Simulation summary

CoC2N2S2 in No. 2; vdW-DF-C09; net spin moment 0.0 μB/atom